Calculated properties

1. γ-AlTi (No. 123): PBE C$_{13}$ 84.01 GPa, C$_{33}$ 170.5 GPa, C$_{44}$ 112.2 GPa
2. Al4SbAs2P (P-42m): PBE C$_{13}$ 47.39 GPa, C$_{33}$ 100.3 GPa, C$_{44}$ 48.36 GPa, Poisson's ratio (Voigt–Reuss–Hill average) 0.256, empirical Vickers hardness estimate 5.717 GPa, longitudinal wave velocity of the polycrystalline aggregate 5.748 km s⁻¹
3. KNaSe (P4/nmm), on the lattice of NaAgSe: PBEsol C$_{13}$ 62.40 GPa, C$_{33}$ 79.05 GPa, C$_{44}$ 1.93 GPa, Poisson's ratio (Voigt–Reuss–Hill average) 0.465, longitudinal wave velocity of the polycrystalline aggregate 4.645 km s⁻¹, v$_t$ (polycrystal) 1.194 km s⁻¹
4. Ga$_2$Zn$_3$O$_6$ (No. 160): PBE C$_{13}$ 97.45 GPa, C$_{33}$ 258.2 GPa, C$_{44}$ 45.42 GPa, Poisson's ratio (Voigt–Reuss–Hill average) 0.360, longitudinal wave velocity of the polycrystalline aggregate 6.160 km s⁻¹, v$_t$ (polycrystal) 2.878 km s⁻¹